Formula	Symmetry	Case	Method	Remark	Result
hafnium silicate	I41/amd	complex formed by a substitutional nitrogen impurity at the oxygen site and a substitutional phosphorus impurity at the silicon site, most favourable atomic arrangement for each defect charge	HSE	not checked against measurements	min eig(P_ij), elastic dipole tensor, q = -2, E_F − E_VBM = 0 (positive for expansion) 9.0 eV; intermediate principal double-force moment of the defect (elastic dipole, positive = expansive), charge -2, Fermi level at the top of the valence band 9.5 eV; most positive principal value of the elastic dipole tensor for charge state -2, Fermi level pinned at the VBM (positive for an expansive defect) 22.6 eV
Zn2SnO4 (P4122) with 6.25% of the O sites occupied by Cl (3.1×10²¹ cm⁻³)	-	periodic array of neutral dopants, site beside 3 Zn and 1 Sn, at the undoped r2SCAN lattice, no spin-orbit coupling	LAK on r2SCAN geometries	not checked against measurements	Fermi energy measured from the bottom of the conduction band for rigid filling of the undoped host bands with as many electrons 1.902 eV; DOS at the Fermi level in the rigid-band approximation (undoped host, same electron density) 3.5e+21 per eV per cm³
gas-phase dissociation NiMe2(cod) → NiMe2 + cod	-	cod: 1,5-cyclooctadiene	B2GP-PLYP-D3(BJ)//ωB97X-D3(BJ)	not checked against measurements; a ground state's spin is unsure	BDE(0 K) 2.41 eV
carbon	Fd-3m	complex formed by oxygen on a lattice site and tin on a lattice site, charge +1, spin 1/2, about Cs symmetry, nucleus: Sn with 1 O at 1.88 Å and 5 C at 1.88 to 2.58 Å, part of the defect, 2.61 Å from the atom with the most spin	HSE	the isotropic part lacks core polarization	isotropic ¹¹⁹Sn hyperfine coupling constant A_iso 124 MHz; ¹¹⁹Sn dipolar hyperfine coupling T (A∥ = a_iso + 2T) -13.5 MHz
ordered Hf0.5Zr0.5O2	Pc	complex formed by a substitutional aluminum impurity at the hafnium site and a substitutional yttrium impurity at the hafnium site, polar orthorhombic phase, Hf and Zr in alternate (001) planes, charge -1, spin 1/2, about C1 symmetry, nucleus: O with 1 Al at 1.99 Å, 1 Hf at 2.06 Å, 1 Zr at 2.21 Å and 1 O at 2.29 Å, 2.29 Å from the atom with the most spin	DD-PBE0 on HSE06 geometries	this charge is never the stable one	¹⁷O A_iso -49.3 MHz; ¹⁷O anisotropic HFCC A_aniso (A∥ = A_iso + 2A_aniso) -42.8 MHz; eQV_zz/h at the ¹⁷O nucleus -3.25 MHz; Voronoi spin population of the atom 0.260 electrons
adsorbed AlH3Cl → adsorbed AlH3 + adsorbed Cl on θ-CuAl2(101) with Al/Cu termination	-	-	harmonic transition-state theory on RPBE//rev-vdW-DF2	-	decadic logarithm of the forward rate coefficient in s⁻¹ at 200 °C 10.9; decadic logarithm of the forward rate coefficient in s⁻¹ at 300 °C 11.2; decadic logarithm of the forward rate coefficient in s⁻¹ at 400 °C 11.4; 300 °C reverse rate constant per site at unit coverages, log10(k/s⁻¹) 9.3
amorphous In-Ga-O with In:Ga = 1:1	-	In atom (with a share of the trapped electrons; neighbours O at 2.08, 2.11 and 2.27 Å; nearest metal Ga at 2.65 Å; 1.47 Å from the defect) at an O vacancy with one H 3.3 Å away (charge -1; as H on metal; the missing O was bonded to 1 In and 2 Ga; the metals nearest to the vacant site are In at 1.5 Å, Ga at 1.7 Å, Ga at 2.7 Å, Ga at 3.5 Å and In at 3.7 Å)	LAK on r2SCAN geometries	such values missed their lab check, which had only other elements; a learned potential made the glass; metals trap two of the electrons, and in HSE06 such forms are almost never as stable as charge +1	¹¹⁵In quadrupole coupling C_Q (eQV_zz/h) -431 MHz; EFG asymmetry parameter η 0.82
P on In's site near the interface of Al2O3 on In-terminated InP(001)	-	0.9 Å into the InP from interface 1, the upper cation-terminated (001) face of InP against Al2O3, at a site bonded to 2 O + 2 P	TASK	one site in one model; includes a wider rearrangement of the stack; not converged with the cell's size; the same calculation in HSE06 missed its lab check	disproportionation energy U_eff for 2 D^q → D^(q+1) + D^(q−1), q = -1 0.28 eV